Computed values

Within HSE12s, Ti3FeAl3Si2 (#157) is found to have a density of states within about 0.4 eV of the Fermi level of 0.426 states/eV per atom.
Si substituting for Ge in LaPd2GeSb (Cmme) (1 in 6) was studied in vdW-DF-C09, where its density of states within about 0.4 eV of the Fermi level equals 0.439 states/eV per atom.
Al replacing Si (Al(Si)) in Pt5AgSi (#123) (1/4 substitution) was studied in r2SCAN+SOC, where its density of states within about 0.4 eV of the Fermi level equals 0.699 states/eV per atom.
Within r2SCAN, neutral Al on the Hf site (Al(Hf)) (6-fold site) in Hf3AlN2 (#194) (48-site supercell) is found to have a density of states within about 0.4 eV of the Fermi level of 0.348 states/eV per atom.
Within rev-vdW-DF2, P replacing O (P(O)) in Lu5Sn3O (#69) (1/4 substitution) is found to have a density of states within about 0.4 eV of the Fermi level of 0.611 states/eV per atom.
Within r2SCAN, Ga replacing Ni (Ga(Ni)) in PdNiGe (#129) (x_Ga = 12.5%) is found to have a density of states within about 0.4 eV of the Fermi level of 0.407 states/eV per atom.
Sc2TaB2 (C2/c) was studied in r2SCAN+D3(BJ)-ATM, where its density of states within about 0.4 eV of the Fermi level equals 0.682 states/eV per atom.
Zn substituting for Cu (8-fold site) in Sr5Cu3 (Fmmm) (1 in 12) was studied in PBEsol, where its density of states within about 0.4 eV of the Fermi level equals 0.709 states/eV per atom.
Rh3GeBi2 (Cmc21) was studied in PBEsol, where its density of states within about 0.4 eV of the Fermi level equals 0.530 states/eV per atom.
Within PBEsol, a neutral O vacancy (V(O)) (3-fold site) in Ba2LaZrO6 (#12) (30-site supercell) is found to have a density of states within about 0.4 eV of the Fermi level of 0.679 states/eV per atom.
Within PBEsol, Ti substituting for V (site 1 of 2) in Zr3V3C (Fd-3m) (1 in 12) is found to have a density of states within about 0.4 eV of the Fermi level of 1.236 states/eV per atom.
A neutral Al vacancy (site 4 of 5) in La2AgAl7 (P4mm) (40-atom cell) was studied in r2SCAN, where its density of states within about 0.4 eV of the Fermi level equals 0.319 states/eV per atom.
NiCu3 (#139) was studied in HSE06, where its density of states within about 0.4 eV of the Fermi level equals 0.292 states/eV per atom.
Within r2SCAN+SOC, Hf replacing Cr (Hf(Cr)) in C15 NbCr2 (#227) (x_Hf = 25%) is found to have a density of states within about 0.4 eV of the Fermi level of 0.700 states/eV per atom.
Zn substituting for Ni in UNi2P2 (I4/mmm) (1 in 10) was studied in PBEsol+SOC, where its density of states within about 0.4 eV of the Fermi level equals 1.316 states/eV per atom, its net spin moment of the cell equals 5.921 μB, its largest spin moment on one atom equals 1.119 μB and its largest orbital moment on one atom, in size equals 1.243 μB.
Within r2SCAN, a neutral Co vacancy (V(Co)) (site 5 of 5) in NbCo3 (#156) (36-site supercell) (remark: not the ground state) is found to have a density of states within about 0.4 eV of the Fermi level of 1.119 states/eV per atom, a spin polarisation near the Fermi level of -29.81 %, a net spin moment of the cell of 41.47 μB and a largest spin moment on one atom of 1.810 μB.